Calculated properties

Q: What does r2SCAN+rVV10 give for WOCl4 adsorbed on a full inhibitor layer of butanethiol (bound by BuSH → C4H9* + S* + ½ H2; 2.7 per nm²), less one molecule per cell, on W (110), bare (supercell area of 1.48 nm²)?
A: The shortest chlorine–tungsten distance, from the molecule to the surface is 2.54 Å, the shortest oxygen–tungsten distance, from the molecule to the surface is 2.11 Å, the shortest W–W distance between the molecule and the surface is 2.58 Å, the precursor W height above the top non-hydrogen atom of the undisturbed layer is -2.2 Å and the sum of the Bader net atomic charges over the adsorbed molecule is -1.77 e.